Q: What does GGA-PBEsol give for corundum-type In₂O₃ (under +6.75% shear between [11̄00] and [112̄0])?
A: The CBM effective mass is 0.15 m_0.
As measured, unstrained In2O3 (Ia-3) has an electron mass of 0.3 m_e (density-of-states).